crystal & symmetry & system & method & c-axis lattice thermal conductivity at 600 K (BTE, PBEsol) [W/(m K)] \\
\hline
silica & I4̄2d & temperature: 600 & PBEsol & 4.05 \\